crystal & space group & system & method & computed direct band gap [eV] \\
\hline
ordered MgSe$_{0.25}$Te$_{0.75}$ & R3m & -2.4% (0001) biaxial strain & DFT-HSE06 & 2.747 \\